Formula; Symmetry; Case; Method; Remark; Result
GdAl; -; thin film exposing the (110) face, slab thickness of about 8 Å; PBEsol; -; "lattice constant a 3.583 Å; lattice constant b 5.067 Å; mean distance to the nearest neighbour 3.101 Å; height between the outermost atoms 5.192 Å"
SrCaS2O8; #164; substitutional chlorine on the oxygen site (1-fold site), 1 out of 24; AM05; -; "net spin moment of the cell 1 μB; largest spin moment on one atom 0.260 μB"
GeSi5C5Sn; #143; substitutional nitrogen on the carbon site (site 2 of 3), 1 out of 30; r2SCAN; -; "lattice constant a 5.675 Å; lattice constant c 5.421 Å; mean distance from the doped site to its 4 nearest neighbours 1.958 Å; change in volume per atom -0.068 %"
Cs3K2AuAs2; -; thin film exposing the (11-20) face, about 9 Å thick, orientation given in the ordered crystal's axes, with indium in place of the outermost gold; LDA; -; work function 2.65 eV
alpha-tellurium dioxide; #92; substitutional tungsten on the tellurium site, 1 out of 8; RS-DDH; -; "calculated gap between filled and empty levels 1.683 eV; net spin moment of the cell 2 μB; largest spin moment on one atom 1.511 μB"
Ga8S8TeSe3; #25; -; r2SCAN+D3(BJ); -; calculated band gap 2.49 eV
ilmenite zinc metastannate; -; substitutional zirconium on the zinc site, 1 out of 8; HSE06; doubtful: it includes the strain energy of another functional's geometry; substitution energy -3.25 eV
Sr3SSe2; P-3m1; -; WC; -; hole mass (harmonic mean over directions) 0.480 m_e
ZnGa4GeN6; Cm; -; DD-RSH-CAM; -; "calculated widest gap near the Fermi level 3.220 eV; calculated gap between filled and empty levels 3.220 eV"
BaCaF2; #166; -; PBEsol; -; volume 25.5 Å³/atom
PtPdAuBi; #216; neutral gold vacancy, 32 atoms per supercell; PBEsol; -; "mean outward shift of the defect site's first shell of neighbours 0.047 Å; largest shift of a host atom 0.244 Å"
V4Ru8Ga3Si; #47; -; MACE-MPA-0 (machine-learned potential); -; volume 13.5 Å³/atom
NiPd2Sn4; #1; -; r2SCAN; -; "density 8.987 g/cm³; mean distance to the nearest neighbour 2.689 Å; mean distance from Ni to its 8 nearest neighbours 2.730 Å; mean distance from Pd to its 8 nearest neighbours 2.756 Å"
CaNi2O5; #63; substitutional copper on the nickel site, 25% Cu doping; HSE06; not the ground state; largest spin moment on one atom 1.439 μB
Pt2In3; P-3m1; Rh substituting for Pt, 1 in 12; PBEsol; -; density of states within about 0.4 eV of the Fermi level 0.269 states/eV per atom
BaSrCa2Sn2; #31; -; HSE06; -; volume 36.8 Å³/atom
TiRhSi(1 0 0) slab; #62; 6.2 Å thick; r2SCAN; -; "mean distance to the nearest neighbour 2.382 Å; distance between the film's outermost nuclei 5.429 Å; shortest distance between two atoms 2.328 Å"
Pd4Te; P-421c; (101) surface, 7.9 Å film; r2SCAN; -; surface energy 1.12 J/m2
Hf4Bi5Sb3; Fmm2; -; HSE06; -; calculated band gap 0.00 eV
ZrFe4Si2(0 0 1) slab; #136; 3.7 Å thick; r2SCAN; -; calculated band gap 0.00 eV
ZrSn4S6Se4; #156; substitutional phosphorus on the sulfur site (site 4 of 6), 1 out of 18; HSE06+D3(BJ); -; "calculated widest gap near the Fermi level 0.846 eV; calculated gap between filled and empty levels 0.846 eV; net spin moment of the cell 1 μB; largest spin moment on one atom 0.443 μB"
Sn2PtS2Se4; #156; neutral selenium vacancy (site 4 of 4), relative to the pure elements, supercell of 36 atoms; rev-vdW-DF2; doubtful: it includes the strain energy of another functional's geometry; formation energy 1.00 eV
cesium magnesium tribromide; #194; neutral magnesium vacancy, 30 atoms per supercell; r2SCAN+D3(BJ); -; "calculated widest gap near the Fermi level 4.980 eV; calculated gap between filled and empty levels 0.000 eV"
BaZnO2; Pna21; (100) surface, 9.5 Å film; HSE06; -; electron affinity 0.78 eV